1. Ag2 Hg1 O1 Sn1 Te3 (Cm): DFT-PBEsol D(E) averaged from about 0.4 eV below to about 0.4 eV above E_F 0.193 states/eV per atom